Computed values

TiCrC (No. 189) was studied in hybrid DFT (HSE06) (remark: doubtful), where its largest on-site spin moment equals 1.909 μ_B.